{"compound": "amorphous SiO2 with 4.1 F atoms/nm²", "system": "N atom (bonded to H and 2 C, and to Si of the surface) of intact adsorbed HNMe2, coverage = 0.69/nm2", "method": "r²SCAN ΔSCF on r²SCAN+rVV10 geometries", "remark": "not checked against measurements; one small patch, and a learned potential made the glass; the surface is metastable, as it has a lower form", "core-level N 1s binding-energy shift (relative to N bonded to H and 2 C in gaseous HNMe2) [eV]": 2.08, "initial-state part of the N 1s shift (relative to N bonded to H and 2 C in gaseous HNMe2) [eV]": 3.18, "final-state (screening) part of the N 1s shift (relative to N bonded to H and 2 C in gaseous HNMe2) [eV]": -1.10}
{"compound": "BN", "space_group": "F-43m", "system": "C on N's site next to C on N's site, charge 0, atom: N with 4 B at 1.57 to 1.60 Å, 2.6 Å from the defect", "method": "HSE06 ΔSCF on r²SCAN geometries", "remark": "such values missed their lab check", "core-level N 1s binding-energy shift (relative to the perfect crystal) [eV]": 0.08}
{"compound": "amorphous HfO2 with 6.7 F atoms/nm²", "system": "N atom (bonded to 2 H and N, and to Hf of the surface; one of 2 alike) of intact adsorbed N2H4, coverage = 0.84/nm2", "method": "HSE06 ΔSCF on r²SCAN+rVV10 geometries", "remark": "not checked against measurements; one small patch, and a learned potential made the glass; the surface is metastable, as it has a lower form; a bond of the surface opens", "core-level N 1s binding-energy shift (relative to N bonded to 2 H and N in gaseous N2H4) [eV]": 1.56}
{"compound": "F-terminated Si(100)-(2×1) (one F per dimer atom)", "system": "N atom (in C2H6N; bonded to 2 C, and to Si of the surface) of reacted Ti(NMe2)4 (split into C6H18FN3Ti (with F from the slab, with no bond to the surface) and C2H6N (on Si)), coverage = 0.85/nm2", "method": "HSE06 ΔSCF on r²SCAN+rVV10 geometries", "remark": "not checked against measurements; other products may be lower", "core-level N 1s binding-energy shift (relative to N bonded to 2 C and Ti in gaseous Ti(NMe2)4) [eV]": 1.37}